Compound; System; Theory; Remark; Result
aqueous-phase reaction H2O2 + Si(OH)(CH3)2(OSi(OH)3) → Si(OH)(CH3)2(OOH) + Si(OH)4; 1 M undissociated species in pure water, implicit solvent only; ωB97M-V/C-PCM//B3LYP-D4; checked against only a few measurements; ΔG of reaction (25 °C) 19.4 kJ mol⁻¹
H3PO4 + Si(OH)2(CF3)(OSiH3) → Si(OH)2(CF3)(OP(O)(OH)2) + SiH3(OH) in water; 1 M undissociated species in pure water, implicit solvent only; r2SCAN-D4/SMD//B3LYP-D4; checked against only a few measurements; ΔG of reaction (25 °C) 19.7 kJ mol⁻¹
reaction of SiF3(NHBH2) with H3PO4 in aqueous solution to form BH2(NH2) and SiF3(OP(O)(OH)2); 1 M undissociated species in pure water, implicit solvent only; ωB97M-V/SMD//B3LYP-D4; checked against only a few measurements; "ΔG of reaction (25 °C) -30.7 kJ mol⁻¹; reaction energy (electronic, no ZPE or thermal corrections) -35.7 kJ mol⁻¹"
aq. reaction producing H2S + ZnF(OH)(H2O)2 from HF + Zn(OH)(SH)(H2O)2; 1 M undissociated species in pure water, implicit solvent only; ωB97M-V/C-PCM//B3LYP-D4; checked against only a few measurements; ΔG of reaction (25 °C) -2.1 kJ mol⁻¹